DFT results

We ran PET-OMAD-S (machine-learned potential) on NiAs-type PtSn (space group P6_3/mmc) ((11-20)-plane biaxial strain: +1.6%) and found that its energy difference ΔE with respect to the unstrained lattice is 5.751 meV atom⁻¹ and its average of the two in-plane principal stresses (tension taken as positive) is 2.790 GPa.

When TlSbTe2 (space group R3m) is calculated with r2SCAN meta-GGA, the enthalpy of formation is -0.24 eV per atom.

When PbHg3Te4 (space group P-43m) is calculated with DFT (PBEsol), the G_VRH is 4.08 GPa, the Hill Young's modulus E_H is 11.81 GPa, the stiffness matrix element C11 is 43.48 GPa, the stiffness matrix element C12 is 33.44 GPa, the stiffness matrix element C44 is 3.56 GPa and the Poisson's ratio (Hill) is 0.447.

When WMoCoAl (space group F-43m) is calculated with MACE-MPA-0 (machine-learned potential), the enthalpy of formation is -0.05 eV per atom.